At the r2SCAN+rVV10 level, MgRh2O4(100) (Fd-3m) on a ZnGa2O4(100) (Fd-3m) substrate shows a work of separation of 5.24 J/m², a shortest distance across of 1.97 Å and an interface dipole of -0.576 eV.